Calculated properties

Compound, Space group, Functional, Energy offset between the first and second valence bands [eV]
monoclinic sodium neodymium erbium telluride Na3NdEr2Te6, #12, r2SCAN+rVV10, 0.00
C19H15ClN2O, P-1, r2SCAN+rVV10, 0.01
orthorhombic KSF5, #62, r2SCAN, 0.00
orthorhombic ordered Cs0.5Li0.5LaO2, #63, r2SCAN, 0.00
triclinic C9H16N2O3, #2, r2SCAN+rVV10, 0.28
orthorhombic zinc titanium oxide Zn3Ti2O7, #36, r2SCAN, 0.00
rhombohedral AuSiAs, #160, r2SCAN, 0.00
monoclinic C3H7Br2NO2Pb, #14, r2SCAN+rVV10, 0.00
monoclinic sodium indium arsenide NaInAs, #12, r2SCAN+rVV10, 0.54
triclinic C24H31KN4O16, #2, r2SCAN+rVV10, 0.11
rhombohedral NdZnPO, #166, r2SCAN, 0.00
trigonal Nd2O2Se, #164, r2SCAN, 0.00